First-principles data

Task: estimate the AM05 result for Ba$_2$Ag$_2$Zn$_4$GaPb (C2) (remark: doubtful: it includes the strain energy of another functional's geometry).
Answer: ΔH$_{mix}$ relative to BaAgZn$_2$Ga (Imm2) and BaAgZn$_2$Pb (Imm2) -15.75 meV/atom